Mo(110) with 3.6 Cl atoms per nm² coadsorbed with a pre-existing (2×1) half monolayer of O in three-fold hollow sites, removal of one surface atom as Mo(g), periodic surface cell, 1.12 nm² in area by rev-vdW-DF2//r²SCAN+rVV10 (remark: not checked against measurements; a rebuilt layer, which a real surface needn't reach; an upper bound) -> removal energy (at the easiest site found, with any ligands taken from the surface) 7.41 eV